Calculated properties

Bi1 Pt2 Y2 (P4/mbm); BEEF-vdW; calculated E<sub>gap</sub> 0.00 eV
Nb2W2S5Te3 (P3m1), V substituting for Nb (site 2 of 2), 1 in 6; r2SCAN+D3(BJ); electronic DOS in a window of about ±0.4 eV centered on the Fermi energy 0.269 states/eV per atom; largest single-site spin moment (m<sub>max</sub>) 1.439 μ_B
Rh2 Ru1 (I4/mmm), neutral Ru vacancy, ruthenium-rich, 27 atoms/cell; GGA-PBEsol; formation energy 2.47 eV
Ca2 Cu2 Mg1 (P-3m1); optB88-vdW; electronic DOS in a window of about ±0.4 eV centered on the Fermi energy 0.664 states/eV per atom